DFT results

(-111) surface of monoclinic ZrO2, originally clean, then F-substituted (O replaced by 2 F, 3.0 per nm²), recoil ejection of Zr from the surface, kick along the outward normal to the Zr atom, which has 4 Zr-O and 3 Zr-F bonds to the surface and lies 1.76 Å below the highest atom, 1.33 nm² cell at 0 K, one trajectory after a recoil of 20.15 eV, the departing fragment being the kicked atoms with any ligands that hung on them, less any that have broken away
functional: r²SCAN molecular dynamics
sum of the atomic-sphere magnetic moments of the departing fragment at 118.5 fs: 0.00 Bohr magnetons
sum of the atomic-sphere magnetic moments of the departing fragment at 158.9 fs: 0.00 Bohr magnetons
sum of the atomic-sphere magnetic moments of the departing fragment at 193.16 fs: 0.00 Bohr magnetons

the reaction AlF3* → AlF2* + F* on Rh(100)
functional: rev-vdW-DF2
remark: this method puts whole depositions too far uphill
reaction energy with each species adsorbed separately: 0.74 eV

single Sb adatom at a triangular-microfacet step edge (B step) on the (0001) face of Ru
functional: r²SCAN+rVV10
remark: the slab's magnetism may be an artefact
adatom energy at the step bottom relative to the terrace: -0.619 eV

hydroxylated α-cristobalite SiO2(101) (single silanols, 4.9 OH/nm²), F atom (in F4H3N2W; bonded to W; accepting an H bond from O; one of 3 alike) of the adsorbed product of the step O-WF5* + N2H4 → O-WF4(NHNH2)* + HF (earlier: WF6 binds at O-H and loses F as HF), at a coverage of 0.61/nm²
functional: r²SCAN on r²SCAN+rVV10 geometries
remark: the product may have lower forms
ground-state Bader charge of F: -0.67 e
atoms-in-molecules (AIM) charge on F with the core vacancy present and its charge counted: 0.02 e
ΔN_Bader of the adsorbate (core-hole state minus ground state, overestimates charge transfer): 0.15
full span of initial-state F 1s XPS shifts within the set of like atoms (highest − lowest): 0.23 eV

amorphous mixed oxide of indium, gallium and zinc in the atomic proportions 2:1:2, O atom (neighbours Ga at 1.89 Å (which has 4 O), Zn at 1.97 Å (4 O), Zn at 2.01 Å (4 O), In at 2.25 Å (6 O); 3.89 Å from the defect) at an O vacancy (charge +2; the missing O was bonded to 1 In, 1 Ga and 1 Zn; nearest metals Zn at 2.7 Å, Zn at 2.7 Å, Ga at 2.8 Å, In at 3.1 Å and Ga at 3.6 Å), smeared by 1 eV, energy axis anchored to the peak position measured for ZnO
functional: LAK with a full core hole on r²SCAN geometries
remark: such values missed their lab check; a learned potential made the glass; includes a lasting rearrangement of the glass
rising-edge energy at 0.25 Mb in the O K-edge absorption spectrum: 532.33 eV
center of gravity of the O K-edge absorption from 528 to 548 eV: 538.37 eV
O K-edge XANES peak energy (peak 1 of 2): 535.1 eV
photon energy of O K-edge absorption peak 2 of 2: 539.0 eV

amorphous In-Ga-Zn oxide (In:Ga:Zn = 1:2:1), Zn atom (bonded to 3 O; to 4 O without the defect; 1.83 Å from the defect) at an O vacancy (charge 0; the missing O was bonded to 1 In, 1 Ga and 1 Zn; nearest metals Ga at 1.6 Å, Zn at 1.8 Å, In at 2.5 Å, Zn at 3.2 Å and Ga at 3.3 Å)
functional: HSE06 on r²SCAN geometries
remark: such values missed their lab check; a learned potential made the glass; the sign means little, as η is near 1
⁶⁷Zn quadrupole coupling constant (C_Q): -16.3 MHz

hexagonal Hf (space group P6_3/mmc), B trapped at a vacancy, 6 hafnium atoms adjacent to B, counting the energy to form the vacancy, referenced to rhombohedral α-boron
functional: r²SCAN+rVV10 on rescaled r²SCAN geometries
remark: not checked against measurements; a site further from the vacancy may bind it more
solution energy without ZPE correction: 2.08 eV

one N atom on free-standing monolayer h-BN with a four-atom hole (one N and its three neighbours) whose 6 rim atoms are replaced by O
functional: RPBE-D3(0) on r²SCAN+rVV10 geometries
remark: barely checked against measurements; a lower state that displaces an atom of the sheet isn't counted
binding energy Eb at the lowest-energy site (with respect to the isolated atom, positive for binding): 0.08 eV
E_ads(½ N2) at the deepest site: 4.95 eV
energy of the deepest site relative to adsorption on the pristine sheet: 0.33 eV

Si, Au-Na pair (Au_{Si}–Na_{i}), N↑ − N↓ equivalent to 0 μB at q = 0 and 1 μB at q = -1, higher-lying local minimum at q = 0
functional: HSE06
remark: the spin is unsure
mass-weighted structural difference ΔQ = (Σ mi ΔR_i²)^½ between charge states 0 and -1: 3.17 amu^½ Å
largest atom displacement on changing charge state, 0/-1: 0.21 Å

CuAu-I ordered In0.5Ga0.5As, Te-vacancy pair (Te_{As}–V_{As}), ordered model with indium and gallium on alternate (001) planes (actual alloy mostly disordered), defect charge +2
functional: r²SCAN
remark: such values missed their lab check; one k-point can split like atoms by about 0.3 eV
initial-state As 3d core-level shift ΔEB with respect to the perfect crystal for the atom at 6.1 Å from the defect centre: 0.51 eV

tetragonal ZrSiO4 (space group I4_1/amd), Al-Al pair (Al_{Si}–Al_{Si}), charge -1, spin 1/2, about Cs symmetry, nucleus: Zr with 8 O at 2.08 to 2.32 Å, 2.22 Å from the atom with the most spin
functional: PBEsol on HSE06 geometries
remark: this charge is never the stable one; the isotropic part is numerically unsure by about 3 MHz; the isotropic part lacks core polarization
⁹¹Zr isotropic hyperfine coupling constant: 5.92 MHz

zinc-blende CdTe (space group F-43m), Ru on Cd's site, net spin 1 μB at charge +1 and 2 μB at charge 0, in a metastable form at charge 0
functional: HISS + one-dimensional multiphonon theory with HSE06 coupling
remark: a lower electronic state was found; from an extrapolated curve; such values missed their lab check badly, and real capture can be far faster
direct MPE hole capture cross section at 300 K (initial charge 0): 1.4e-14 cm²

otherwise bare anatase TiO2(001) slab carrying 5.5 adsorbed HF per nm², periodic surface cell, 1.28 nm² in area
functional: r²SCAN+rVV10
remark: a rebuilt layer, which a real surface needn't reach; the starting surface has a lower form
Bader charge state (average net charge) of newly added F attached to 1 Ti: -0.69 e
⟨d(F–Ti)⟩ for added F bonded to 1 Ti: 1.832 Å

dissociation of adsorbed N2H4 into adsorbed NH2NH and H on NH-precovered Mo(321) (12.6 NH per nm²), slab area 1.11 × 10⁻¹⁴ cm² per cell
functional: harmonic transition-state theory on RPBE//rev-vdW-DF2
remark: any barrier to entering the layer is left out
log10 of the reactive sticking coefficient at 300 °C, neglecting site blocking by the layer: -6.7

hexagonal La2O3 (space group P-3m1), Sb on La's site, net spin 1 μB at charge -1 and 0 μB at charge -2, in a metastable form at charge -2
functional: HSE06
remark: one charge is never the lowest (negative U); such values missed their lab check
E_rel (q = -1, from the q = -2 geometry): 1.17 eV
Huang-Rhys parameter for charge state -1, from the relaxed geometry of charge state -2: 45
1D effective phonon energy ħΩ, charge -1, -1/-2 CCD: 22 meV
E_rel (q = -2, from the q = -1 geometry): 1.31 eV
Huang-Rhys parameter for charge state -2, from the relaxed geometry of charge state -1: 46
1D effective phonon energy ħΩ, charge -2, -1/-2 CCD: 24 meV

amorphous mixed oxide of indium, gallium and zinc in the atomic proportions 2:3:1, O atom (bonded to 3 In; to 3 In and 1 Zn without the defect; 2.33 Å from the defect) at an O vacancy (charge +2; the missing O was bonded to 4 In; nearest metals In at 2.0 Å, In at 2.3 Å, In at 2.3 Å, In at 2.4 Å and Ga at 3.8 Å)
functional: r²SCAN
remark: such values missed their lab check; a learned potential made the glass; includes a lasting rearrangement of the glass
C_Q(¹⁷O): 4.98 MHz
electric field gradient asymmetry parameter: 0.32

bare amorphous InGaZnO4, band of the rock of CH3 bonded to Al (mixed with the Al-C stretch of CH3 bonded to Al; the 3rd highest in wavenumber of 4 such; one mode per cell) at the reacting site before the step AlMe2* → AlMe* + Me* (earlier: AlMe3 monomer dissociates at its bond to Me), 1.2 nm² cell
functional: r²SCAN+rVV10
remark: not checked against measurements; one small patch, and a learned potential made the glass
infrared band strength per cell for out-of-plane polarisation: 1.2 km/mol

bare monoclinic HfO2(001), C atom (bonded to F and 2 C, and to Hf of the surface) of intact adsorbed hexafluorobutadiene, coverage 0.95 per nm²
functional: r²SCAN on r²SCAN+rVV10 geometries
remark: the surface is metastable, as it has a lower form; at best metastable, as a reacted form is lower; a bond of the surface opens
ground-state Bader charge of C: 0.28 e
atoms-in-molecules (AIM) charge on C with the core vacancy present and its charge counted: -0.54 e
ΔN_Bader of the adsorbate (core-hole state minus ground state, overestimates charge transfer): 0.28

gas-phase protolysis TaH3Cp2 + HBr → TaH3CpBr + CpH
functional: ωB97X-D3(BJ)
interatomic distance R(Ta-Br) of the newly created bond in the first product: 2.45 Å
Ta-Br Mayer BO (bond formed, product 1): 1.08
net atomic charge of Ta in the first product by Hirshfeld partitioning: 0.35 e
length of the new hydrogen–carbon bond in the second reaction product: 1.11 Å
Mayer bond order of the new H-C bond in the second product: 0.92

reactant complex of the gas-phase abstraction W((CH3)3CN)2(N(CH3)2)2 + CH3 → W((CH3)3CN)2(CH3NCH2)(N(CH3)2) + CH4, calculated as a doublet
functional: ωB97M-V//ωB97X-D3(BJ)
remark: not checked against measurements
enthalpy minus the summed enthalpies of the isolated reactants, all at 298 K: -9.7 kJ/mol

SiH(CH3)3(ads) → Si(CH3)3(ads) + H(ads) on acetylacetonate-covered Ir(111) (3.1 ligands/nm²), 1.61 nm² cell, acac: acetylacetonate
functional: harmonic transition-state theory on rev-vdW-DF2
remark: this method missed its lab check on clean surfaces' barriers; the layer has a lower arrangement that the search missed; the barrier may be too high, as the path starts above the reactants' lowest state; the layer rearranges into a higher form than its reference, and a lower one may exist; the search may have missed a lower arrangement of the layer; may be too fast, as any rise to the separated fragments isn't counted
log10 of the rate constant of the forward reaction in s⁻¹ at 200 °C: -1.5
log10 of the rate constant of the forward reaction in s⁻¹ at 300 °C: 0.5
log10 of the rate constant of the forward reaction in s⁻¹ at 400 °C: 1.8
log10 of the reactive sticking coefficient at 300 °C, neglecting site blocking by the layer: -12.9

Al(EtCp)Cl2 adsorbed on Al-terminated NiAl(100)
functional: RPBE//rev-vdW-DF2
remark: the same calculation in rev-vdW-DF2 missed its lab check on binding energies; an adsorbate's ring lies on the surface, and has nearly left its metal
harmonic-oscillator adsorption free energy at 10 Pa, 200 °C: -0.23 eV
harmonic-oscillator adsorption free energy at 10 Pa, 300 °C: 0.06 eV
harmonic-oscillator adsorption free energy at 10 Pa, 400 °C: 0.36 eV

the gas-phase dissociative ionization e⁻ + V(OH)(OEt)3 → V(OEt)3⁺ + OH + 2 e⁻
functional: PBE0-D3(BJ)//ωB97X-D3(BJ)
remark: not checked against measurements
thermochemical threshold Eth(0 K): 10.26 eV

the aqueous cleavage of the Si-Si bond of Si(SiH3)2F-SiH3 (a cluster model of silicon) by NH2O⁻, 3 further explicit waters, etchant at 1 mol/L, an alternative to the lowest path found, associative path
functional: ωB97M-V/SMD//B3LYP-D4
remark: this method missed its lab check; rough, as a constrained structure stands in for a saddle
largest free energy barrier at 25 °C measured from the reactants or any preceding minimum: 76.9 kJ/mol